Simulation summary

When polar orthorhombic (Pca21) HfO2 with N on 3.12% of the anion sites and F on 3.12% of the anion sites (stress-free, Hf32O60N2F2 cell) is calculated with HSE06 on r2SCAN+rVV10 geometries (remark: not checked against measurements), the theoretical VBM–CBM gap (counting any defect levels) is 5.7 eV. When antipolar orthorhombic HfO2 (space group Pbca) doped with Y on 12.5% of cation sites and compensating vacancies on 3.12% of O sites, dopants filling successive adjacent cation planes stacked along the polar-phase b axis (stress-free, Hf28Y4O62 cell) is calculated with HSE06 on r2SCAN+rVV10 geometries (remark: not checked against measurements), the theoretical VBM–CBM gap (counting any defect levels) is 5.6 eV. We ran HSE06 on r2SCAN+rVV10 geometries on the Ruddlesden-Popper phase Ba4Hf3O10 ((001) film at -2% biaxial strain, space group Cmce) (remark: not checked against measurements) and found that its theoretical VBM–CBM gap is 5.2 eV. We ran LDA on zinc blende AlN with Li on 12.5% of the cation sites and Hf on 25% of the cation sites (stress-free, one quasi-random Al30Hf12Li6N48 cell) (remark: the same calculation in HSE06 missed its lab check) and found that its theoretical VBM–CBM gap (counting any defect levels) is 0.7 eV. When polar Pca2₁ orthorhombic ZrO2 (clamped to the polar phase's (101) plane at -1% biaxial strain, in its own lowest orientation) is calculated with r2SCAN (remark: not checked against measurements), the theoretical VBM–CBM gap is 4.4 eV. We ran r2SCAN on a CuInP2S6-type monolayer of AgAlP2S6 (relaxed from a polar start, dipole pointing up) (remark: not checked against measurements; it has no polar well) and found that its theoretical VBM–CBM gap is 2.5 eV. When perovskite CaTiO3 with 1 substitutional W_Ti and 1 V_Ca in 8 formula units (lowest arrangement found, stress-free, space group P1) is calculated with PBEsol (remark: not checked against measurements), the theoretical VBM–CBM gap is 2.1 eV. We ran LDA on planar-constrained hexagonal h-Al0.67Sc0.33N with 8.33% of the cations replaced by Mg and 8.33% by Si (stress-free, one quasi-random Al24Sc16Si4Mg4N48 cell) (remark: the same calculation in HSE06 missed its lab check) and found that its theoretical VBM–CBM gap (counting any defect levels) is 1.5 eV. When monoclinic P21/c Hf0.5Zr0.5O2 with 12.5% cation-site Cr doping and 3.12% of O sites vacant for charge compensation (stress-free, one quasi-random Hf14Zr14Cr4O62 cell) is calculated with HSE06 on r2SCAN+rVV10 geometries (remark: not checked against measurements), the theoretical VBM–CBM gap (counting any defect levels) is 3.9 eV. When polar orthorhombic (Pca21) HfO2 with C on 1.56% of the anion sites and compensating vacancies on 1.56% of the O sites (stress-free, Hf32CO62 cell, uniform polarization reversal with the polar and spacer layers swapping roles) is calculated with HSE06 on r2SCAN+rVV10 geometries (remark: another path to the same state is lower), the theoretical VBM–CBM gap (at the transition state) is 3.5 eV. We ran HSE06 on r2SCAN+rVV10 geometries on a bilayer of GaSe-type GaInSe2 (Se-In-Ga-Se from the bottom) on SnSe2 in AbC BaaB stacking (sites lettered from the bottom, anions in capitals, strained to a common lattice) (remark: not checked against measurements) and found that its theoretical VBM–CBM gap is 1.3 eV. We ran HSE06 on La-doped m-HfO2 (P21/c, 12.5% cation substitution, charge-compensating vacancies at 3.12% of O sites, dopants sequentially filling neighboring cation planes normal to the polar-phase b axis) (stress-free, Hf28La4O62 cell) (remark: not checked against measurements) and found that its theoretical VBM–CBM gap (counting any defect levels) is 5.1 eV.